{"formula": "gas-phase dissociative ionization e⁻ + VO(OiPr)2 → VO(OiPr) + OiPr⁺ (rearranged) + 2 e⁻", "xc": "B2GP-PLYP-D3(BJ)//ωB97X-D3(BJ)", "remark": "not checked against measurements", "thermodynamic threshold energy at 0 K [eV]": 10.28}
{"formula": "the gas-phase dissociative electron attachment e⁻ + GeMe3(OAc) → GeMe2(OAc)⁻ + CH3", "xc": "r²SCAN-D4//ωB97X-D3(BJ)", "remark": "not checked against measurements", "thermodynamic threshold energy at 0 K [eV]": 1.37}